Calculated properties

| crystal | system | theory | remark | Al-Cl bond length in the transition state (breaking bond) [angstrom] | ν‡ (magnitude of the imaginary frequency, fixed slab) [1/cm] | net Bader charge on the adsorbate in the activated complex [e] | E_ZPE(TS) − E_ZPE(IS) [eV] |
|---|---|---|---|---|---|---|---|
| reaction AlCl* → Al* + Cl* on Al/Cu-terminated θ-CuAl2(101) | - | rev-vdW-DF2 | - | 2.67 | 41 | -0.42 | -0.01 |
| the reaction Al(CH3)2Cl* → Al(CH3)2* + Cl* on Al-terminated Al3Ta(110) precovered with 15.1 F per nm² | 1.4 nm² cell | rev-vdW-DF2 | the layer has a lower arrangement that the search missed; the surface itself rearranges; counts from the reactant's rearranged layer; the search may have missed a lower arrangement of the layer; may include a further rebuilding of the surface | 2.75 | 61 | 0.13 | -0.01 |